Calculated properties

| compound | symmetry | system | theory | atomic volume [Å³ per atom] |
|---|---|---|---|---|
| TaMo | P4/nmm | 2 + 2 superlattice | PBEsol | 16.4 |
| ordered MgS0.5Se0.5 | P-4m2 | - | PET-OMat-S (machine-learned potential) | 25.0 |
| CSi3 | P-4m2 | - | GFN1-xTB (tight binding) | 16.0 |
| Cs2AgBiBr6 | Fm-3m | - | PET-OMAD-S (machine-learned potential) | 35.0 |